Simulation summary

We ran r2SCAN+rVV10 on Pbca HfO2(011) on Fm-3m Al(111) (remark: this method missed its lab check) and found that its film's out-of-plane static permittivity is 20.1.